* C at the asymmetric 33.6° grain boundary (-2 -13 5)/(-3 -3 2) (Σ33) in bcc Mo, most stable arrangement found, 5.73 solute atoms per nm²: r2SCAN meta-GGA (remark: not checked against measurements; a lower structure may exist) average E_seg per solute atom with respect to the preferred site in bulk Mo, negative if bound -2.24 eV